First-principles data

GFN1-xTB (tight binding) run on trigonal In₂GaAlN₄ (space group P3m1), +0.8% equibiaxial strain in (0001) finished: atomic volume = 15 Å³/atom
GGA-PBEsol run on trigonal Ag₂AuSn (space group P3m1), P = 8 GPa finished: atomic volume = 18 Å³/atom